{"compound": "YAgSe2", "space_group": "C2/m", "system": "+3% biaxial strain in the (100) plane, other dimensions held", "method": "DFT (PBEsol)", "electron effective mass [m_e]": 0.18}
{"compound": "B2O4Pb", "space_group": "Cccm", "method": "vdW-DF-cx", "electron effective mass [m_e]": 1.05}
{"compound": "La3Li3Pd2PtSi3", "space_group": "Imm2", "system": "on the lattice of Li3Sc3Pd2PtSi3", "method": "DFT (PBEsol)", "remark": "doubtful: the gap is so narrow that the bands may be inverted", "electron effective mass [m_e]": 0.68}
{"compound": "C", "space_group": "C2/m", "system": "+0.5% uniaxial strain along [100]", "method": "vdW-DF2", "electron effective mass [m_e]": 0.47, "experimental value": "unstrained C (diamond, Fd-3m): electron mass = 0.386 m_e (single crystal, conductivity, time-resolved cyclotron resonance)"}
{"compound": "ordered GeSe0.5Te0.5", "space_group": "Pmn21", "system": "+2.4% biaxial strain in the (010) plane", "method": "r2SCAN+rVV10", "electron effective mass [m_e]": 0.25}
{"compound": "CdPb2SnS4", "space_group": "C2/m", "method": "DFT-LDA", "electron effective mass [m_e]": 0.23}
{"compound": "scandium zirconium tantalum oxide (ScZrTaO6)", "space_group": "P42nm", "system": "+0.75% shear strain between [001] and [110]", "method": "r2SCAN meta-GGA", "electron effective mass [m_e]": 1.49}
{"compound": "Mg2Mn4Se4TeS", "space_group": "Cm", "method": "HSE06 hybrid DFT", "remark": "doubtful", "electron effective mass [m_e]": 0.89}
{"compound": "ordered Si0.5Ge0.5C", "space_group": "P3m1", "system": "at 8 GPa", "method": "r2SCAN meta-GGA", "electron effective mass [m_e]": 0.38}
{"compound": "double perovskite Cs2NaScCl6", "space_group": "Fm-3m", "method": "r2SCAN meta-GGA", "remark": "doubtful", "electron effective mass [m_e]": 3.18}
{"compound": "SbScSe3", "system": "two-dimensional crystal", "method": "DFT-LDA", "electron effective mass [m_e]": 0.18}
{"compound": "C10H14N4O3", "space_group": "P-1", "method": "rVV10", "electron effective mass [m_e]": 1.58}
{"compound": "PS4Sc", "space_group": "P-1", "system": "-1.5% biaxial strain in the (001) plane", "method": "rev-vdW-DF2", "electron effective mass [m_e]": 0.92}
{"compound": "GaAlBAs3", "space_group": "Cm", "method": "AK13", "electron effective mass [m_e]": 0.31}
{"compound": "TlH2N", "space_group": "P21/m", "system": "+0.5% biaxial strain in the (001) plane", "method": "vdW-DF2", "electron effective mass [m_e]": 0.35}
{"compound": "ordered RbMg0.5Hg0.5F3", "space_group": "Fm-3m", "method": "DFT-LDA", "electron effective mass [m_e]": 0.54}